With DFT (PBE), we obtain for orthorhombic lanthanum dititanate (No. 36) a mean electron effective mass of 1.50 m_e.

Calculations on Ge3SiO8 (No. 10) (+2% biaxial strain in the (100) plane) with r2SCAN meta-GGA yield a mean electron effective mass of 0.29 m_e.

Calculations on CdZn3S3Se (No. 6) with PBEsol+D3 yield a mean electron effective mass of 0.14 m_e.

Calculations on WMo3Te8 (No. 44) (-1.2% uniaxial strain along [010]) with rev-vdW-DF2 (remark: doubtful) yield a mean electron effective mass of 0.48 m_e.

Calculations on WMoS2Se2 (P3m1) (+0.5% biaxial strain in the (0001) plane) with GFN1-xTB (tight binding) yield a mean electron effective mass of 0.93 m_e.

With GLLB-SC, we obtain for GeBiSb3Te7 (No. 156) a mean electron effective mass of 0.13 m_e.

With DFT (PBEsol), we obtain for Cu3In2AlO6 (No. 12) (+4.5% biaxial strain in the (010) plane, other dimensions held) (remark: doubtful: the gap is so narrow that the bands may be inverted) a mean electron effective mass of 0.46 m_e.

Calculations on Ba2SrSeO6 (Fm-3m) with r2SCAN meta-GGA yield a mean electron effective mass of 0.52 m_e.

With DFT (PBEsol), we obtain for an ultrathin sheet of silicon monophosphide (SiP) (+2% biaxial strain in its plane) a mean electron effective mass of 0.27 m_e.

With r2SCAN+rVV10, we obtain for Pb3BrI5 (No. 156) a mean electron effective mass of 0.48 m_e.

Calculations on Pb4SSeTe2 (No. 6) with rev-vdW-DF2 yield a mean electron effective mass of 0.15 m_e.

With DFT (PBEsol), we obtain for InGaAl4P6 (C222) (+1.5% uniaxial strain along [010], other dimensions held) (remark: doubtful) a mean electron effective mass of 0.36 m_e.